DFT results

PBEsol on r²SCAN geometries predicts that chromium impurity atoms dissolved in Ta (elemental tantalum) (space group P4_2/mnm, no. 136) (remark: the same calculation in r2SCAN missed its lab check) has an equilibrium interstitial diffusion activation energy Q, measured from its lowest-energy site of 3.57 eV.

HSE06 ΔSCF on r²SCAN+rVV10 geometries gives a C atom (in C6H15InN; bonded to 3 H and N; one of 2 alike) of the adsorbed product of the step O-H* + InMe2(dmp) → O-InMe(dmp)* + CH4 (dmp = 3-dimethylaminopropyl) on hydroxylated wurtzite ZnO(0001) (5.6 bridging OH/nm²) (coverage 0.92 × 10¹⁴ cm⁻²) (remark: its lab check passed, but had no case like this; the slab has an unscreened polarization field; the slab's own field lowers the top's lines by roughly 0.2 eV against the substrate's; the product may have lower forms) a binding energy E_b of the carbon 1s level with respect to the vacuum level of the surface without adsorbates (calibrated to one measured line) of 289.44 eV.

DFT (r2SCAN) predicts that cubic BN (F-43m) doped with Sn on 3.12% of the B sites (2.7×10²¹ cm⁻³) (periodic dopants in charge state q = 0, undoped lattice parameters from r2SCAN, w/o SOC) (remark: not checked against measurements) has a ΔE_V on doping (host-core aligned) of -0.013 eV, a spectral weight P_Km(k) of the valence band edge state of 91 %, a tin character of the valence band edge of 2.6 %, a host-core-aligned shift of the conduction band minimum (CBM) with doping of -0.196 eV, a spectral weight retained by the conduction band edge of 96 % and a Sn character at the bottom of the conduction band of 12 %.

r²SCAN+rVV10 gives the band of the Si-C stretch of CH3 bonded to Si (mixed with the rock of CH3 bonded to Si; 2 modes per cell) at the reacting site after the step O-H* + O-SiMe2(NMe2)* → (O)2SiMe2* + HNMe2 (earlier: SiMe2(NMe2)2 binds at O-H and loses NMe2 as HNMe2) on amorphous InGaZnO4 with 6.9 OH/nm² (in-plane cell area of 1.2 nm²) (remark: not checked against measurements; one small patch, and a learned potential made the glass; the product may have lower forms) an IR band intensity per simulation cell (electric field along the surface normal) of 3.7 km/mol.

PBEsol with a finer k-mesh on r²SCAN+rVV10 geometries predicts that a zero-bias MIM junction of FE Hf0.5Zr0.5O2(001) (Pca2_1) with W(110) on both sides (8 cation planes thick, ordered alloy, bcc W strained to fit the film, abrupt single-domain model, polarization counted from cubic fluorite, with 1/2 N added for each outermost cation at its top interface, at the bottom electrode) (remark: the same calculation in r2SCAN+rVV10 missed its lab check; includes any change in the interface's bonding) has an n-type Schottky barrier for P away from the electrode relative to P toward it of -0.45 eV.

harmonic transition-state theory on RPBE//rev-vdW-DF2 gives the reaction CHCNH* → CHCN* + H* on Al/Cu-terminated θ-CuAl2(101) a log10 of the forward rate constant in s⁻¹ at 200 °C of 5.7, a log10 of the forward rate constant in s⁻¹ at 300 °C of 7.2, a log10 of the forward rate constant in s⁻¹ at 400 °C of 8.2 and a log₁₀(k_−1/s⁻¹), reverse step, per site with θ = 1 for each reacting adsorbate, T = 300 °C of 1.2.

DFT (PBEsol) predicts that the F adatom on the (111) surface of Ir (iridium) (space group Fm-3m, no. 225) (stepped (332) slab, no reconstruction, step type: B (close-packed, triangular microfacet), terrace width: 12.5 Å, coverage: 1 F per 8.1 Å of step, site: step, bonded neighbors: 2 edge Ir) (remark: not checked against measurements; on a coarse k-mesh; may be a saddle) has an energy above the most favorable binding site at the step of 0.16 eV.

RPBE//rev-vdW-DF2 gives the elementary step SiCl4* → SiCl3* + Cl* on the Si termination of Mo3Si(110) at 16.3 nm⁻² O precoverage (in-plane cell area 1.35 nm²) (remark: the surface itself rearranges; the layer rearranges into a lower form than its reference; the barrier may be too high, as the path starts above the reactants' lowest state; counts from the reactant's rearranged layer; the top may be too high, as its layer is in a higher form than the reactant's; the search may have missed a lower arrangement of the layer; may include a further rebuilding of the surface; the barrier may be too low, as DFT didn't follow the whole path; a lower path may have been missed; the reactant is unbound in this method, so this means little) an energy barrier for the surface reaction from the adsorbed initial state of 1.84 eV.

PBEsol on r²SCAN+rVV10 geometries gives a free-standing (011) slab of monoclinic (P21/c) Hf0.5Zr0.5O2 with 8 cation layers (1 NH3 adsorbed on each side of the slab per 38 Å² cell, alternating Hf and Zr cation planes) (remark: not checked against measurements) a surface energy σ (mean of both faces, relative to the crystal and free NH3 at 0 K) of 0.88 J m-2, a relative energy (references: bulk monoclinic P21/c and free NH3, 0 K) of 258.1 meV per cation and a ΔE_ads per NH3 vs. the bare slab (exothermic if negative) of -1.593 eV.

LAK on r²SCAN geometries predicts that BAs:Sn (F-43m, [Sn] = 2.3×10²¹ cm⁻³, 6.25% of the B sublattice) (periodic dopants in charge state q = 0, undoped lattice parameters from r2SCAN, w/o SOC) (remark: not checked against measurements) has a zone-folding-corrected Fermi velocity ratio v_F(doped)/v_F(undoped band) of 0.98, a spectral weight of the band crossing E_F after unfolding of 84 %, a projection of the band onto Sn atoms at the Fermi surface of 10 % and a percentage contribution of the replaced atom to the undoped band at the Fermi level of 2.7 %.

DD-r²SCAN gives a S-vacancy complex (S_Ge–V_Ge) in Ge (germanium) (most stable geometry for each charge state) a lowest eigenvalue of the elastic dipole tensor in charge state -1, with the Fermi level at the VBM (positive for lattice expansion) of -14.8 eV, an intermediate principal component of the defect elastic dipole in charge state -1, Fermi energy at the valence-band maximum, positive for a defect that expands the host of -6.1 eV and a maximum eigenvalue of the elastic dipole tensor P_ij for q = -1 and E_F = E_VBM (positive = expansive) of -1.6 eV.

rev-vdW-DF2 gives solid Ga(C14H23N2O2)(Me)2 (C14H23N2O2 has SMILES CC(C1=NC(C(C)C)CO1)=C1[N-]C(C(C)C)CO1) (molecular crystal, sp. gr. P212121, primitive cell with 8 formula units, hypothetical packing borrowed from the Al analogue) a mean Ga–N bond distance of 1.983 Å, a mean Ga–C bond distance of 1.986 Å, a shortest intermolecular O···H distance of 2.35 Å, a min. intermol. H-H dist. of 2.17 Å and a min. intermol. C-C dist. of 3.31 Å.